DFT results

Crystal	Space group	Theory	Energy of formation [eV/atom]
KCu(CO3)2	R-3	r2SCAN meta-GGA	-1.37
cubic Dy₃Se₄	I4̄3d	r2SCAN meta-GGA	-2.06
triclinic C₉H₁₅N₃O₆S	P1̄	r2SCAN+rVV10	-0.53
TlCeF6	Fm-3m	r2SCAN meta-GGA	-3.11
Y2AcS4	Cmcm	r2SCAN meta-GGA	-2.44
monoclinic Li₂MnCrO₄	C2/c	r2SCAN+U	-2.28
monoclinic Na₃Tb₂DyTe₆	C2/m	r2SCAN+rVV10	-1.57
trigonal Sr₄Rh₂ZrO₉	P321	r2SCAN meta-GGA	-2.61